DFT results

With HSE06, we obtain for AgMoO2(AsO4) [P212121] a calculated least direct gap of 3.00 eV.